Computed values

Crystal  Symmetry  Functional  Density [g/cm3]  Average nearest-neighbour interatomic distance [angstrom]  Cell length a [angstrom]  c-axis length [angstrom]  Mean distance between the As site and its first-shell neighbors [angstrom]
InGa2B2As5  R3m, rhombohedral  r²SCAN  5.359  2.253  3.823  47.78  2.319